Simulation summary

Task: estimate the RPBE//rev-vdW-DF2 result for the reaction CHNH* → HCN* + H* on Sc/Si-terminated ScSi(010) (axes c < a < b).
Answer: activation barrier from the adsorbed reactant 1.34 eV

Task: estimate the r²SCAN+rVV10//rev-vdW-DF2 result for Al(N(CH3)2)2(C5H5)* → Al(N(CH3)2)(C5H5)* + N(CH3)2* on CoAl(110) (Al/Co termination) (remark: the same calculation in rev-vdW-DF2 missed its lab check; the program warned about an electronic state; the slab's lower magnetic state isn't used).
Answer: activation barrier from the adsorbed reactant 0.72 eV